DFT results

The reaction O-H* + RuCp2 → O-Ru(C5H5)* + CpH (RuCp2 = bis(cyclopentadienyl)ruthenium) on amorphous SiO2 with 4.1×10¹⁴ OH/cm² (lateral cell area: 1.45 nm²) was studied in ωB97M-V//r2SCAN+rVV10 (remark: r2SCAN+rVV10 missed its lab check on barriers; one patch of a glass that a learned potential made; the reference surface relaxed to a lower form; the slab has a lower form), where its transition-state energy (relative to the separated reactants) equals 0.81 eV.